Simulation summary

Al substituting for Si in Sr2AgGeSi2 in Fmmm (1 in 8) was studied in DFT (LDA) (remark: doubtful: it includes the strain energy of another functional's geometry), where its substitution energy equals 0.49 eV. orthorhombic Co5Cu2Ni in Pmm2 was studied in DFT-PBEsol, where its density of states within about 0.4 eV of the Fermi level equals 1.089 states/eV per atom, its spin polarisation near the Fermi level equals -64.55 % and its largest spin moment on one atom equals 1.637 μB.